DFT results

lanthanum zinc antimonide La2ZnSb4 [P-4m2] by r²SCAN => net magnetic moment μ 0.00 μB per atom
Zr2ZnSb3 [P-4m2] by r²SCAN+rVV10 => net magnetic moment μ 0.00 μB per atom
Th-Pd compound ThPd4 [P4/m] by r²SCAN => net magnetic moment μ 0.00 μB per atom
neodymium manganese iron silicide Nd2Mn3FeSi4 [P-4m2] by r²SCAN (remark: 4f moments left out) => net magnetic moment μ 0.29 μB per atom